Calculated properties

NiCo₃Si₄ (R3), Al at the Si position (next to 6 Co, 1 Ni and 6 Si), 25% Al by DFT-PBEsol (remark: doubtful: the average over energy may be far from the value at the Fermi level itself, and can even change the other way) → N(E) within ~0.4 eV of E_F 0.441 states/eV per atom
Ni₄Ti₄GeSi₃ (Pm), Ag at the Ni position (site 1 of 4), 25% Ag by DFT (LDA) (remark: doubtful: the average over energy may be far from the value at the Fermi level itself, and can even change the other way) → N(E) within ~0.4 eV of E_F 0.545 states/eV per atom
Pd6GeSi2 (P31m), Al substituting for Si, 1 in 6 by DFT-PBEsol → N(E) within ~0.4 eV of E_F 0.246 states/eV per atom
W3GeSi5 (Fmm2) by LAK → N(E) within ~0.4 eV of E_F 0.100 states/eV per atom
V2S3Se (P3m1), Te substituting for S (site 3 of 3), 1 in 12 by DFT (LDA) → N(E) within ~0.4 eV of E_F 0.651 states/eV per atom, degree of spin polarisation around E_F -7.73 %, net spin magnetic moment per cell 4.732 μB, maximum local spin moment 0.724 μB
Nb₃Ta₃Hf₂C₈ (Cm), O at the C position (site 1 of 8), 12.5% O by DFT-PBEsol → N(E) within ~0.4 eV of E_F 0.303 states/eV per atom
face-centered cubic ruthenium, Au at a substitutional site, 1 in 27 by DFT-r2SCAN → N(E) within ~0.4 eV of E_F 0.977 states/eV per atom
C11b tungsten disilicide, vanadium at the W position, 11.1% V by DFT-PBE → N(E) within ~0.4 eV of E_F 0.186 states/eV per atom
WReS3Te (P21/m) by r²SCAN+rVV10 → N(E) within ~0.4 eV of E_F 0.356 states/eV per atom
Zn₂HfGe (P4/mmm), neutral C interstitial defect, 32-atom cell by DFT-PBEsol → N(E) within ~0.4 eV of E_F 0.324 states/eV per atom
NiAl (nickel monoaluminide) (R3̄m) by DFT-PBEsol → N(E) within ~0.4 eV of E_F 0.425 states/eV per atom, direction-averaged Drude plasma frequency 7.276 eV, unscreened plasma energy in the basal plane 7.246 eV, intraband plasma energy for polarisation parallel to the c axis 7.337 eV, direction-averaged ρλ 7.220 10⁻¹⁶ Ω m², basal-plane ρλ 7.278 10⁻¹⁶ Ω m²
GaTi₃O₆ (R3) by DFT-PBE → N(E) within ~0.4 eV of E_F 0.574 states/eV per atom, degree of spin polarisation around E_F 10.58 %, maximum local spin moment 0.419 μB
Fe₃Mn (P4/mmm), neutral vacant Fe site (next to 4 Fe and 4 Mn), 32-atom cell by DFT-PBEsol → N(E) within ~0.4 eV of E_F 1.172 states/eV per atom, degree of spin polarisation around E_F 36.68 %, net spin magnetic moment per cell 54.47 μB, maximum local spin moment 2.398 μB
D022 niobium trialuminide (I4/mmm) by DFT-PBE → N(E) within ~0.4 eV of E_F 0.151 states/eV per atom
NbTa₄C₅ (R3̄m), B at the C position (site 2 of 3), 20% B by DFT-r2SCAN → N(E) within ~0.4 eV of E_F 0.305 states/eV per atom
A15 AuNb₃ by SCAN → N(E) within ~0.4 eV of E_F 1.118 states/eV per atom
LiAu3 (Fmmm) by DFT-PBE → N(E) within ~0.4 eV of E_F 0.253 states/eV per atom
Pd₄S (tetrapalladium sulfide) (P4̄2₁c), neutral Pd-on-S antisite, 40-atom cell by DFT-PBEsol → N(E) within ~0.4 eV of E_F 0.695 states/eV per atom
Ti₂GeSi₃ (P2/c) by revPBE → N(E) within ~0.4 eV of E_F 0.369 states/eV per atom
IrTiHf₂Si₄ (Pm), Zr at the Hf position (site 1 of 2), 12.5% Zr by r²SCAN+rVV10 → N(E) within ~0.4 eV of E_F 0.432 states/eV per atom
moncheite (platinum ditelluride), neutral Pt-on-Te antisite, 27-atom cell by DFT (LDA) → N(E) within ~0.4 eV of E_F 0.366 states/eV per atom
FeCoB (Ima2), neutral Co-on-Fe antisite, under +1.5% of biaxial strain in the (001) plane ({100} on the underlying tetragonal axes), 24-atom cell by DFT-r2SCAN → N(E) within ~0.4 eV of E_F 0.533 states/eV per atom, degree of spin polarisation around E_F -54.77 %, net spin magnetic moment per cell 28.66 μB, maximum local spin moment 2.501 μB
Bi₂GaIn (R3̄m), Cd at the In position, 1 in 7 by DFT-r2SCAN → N(E) within ~0.4 eV of E_F 0.538 states/eV per atom
Sn₂GeSi (P3m1), neutral Si-on-Ge antisite, 36-atom cell by DFT-PBE → N(E) within ~0.4 eV of E_F 0.265 states/eV per atom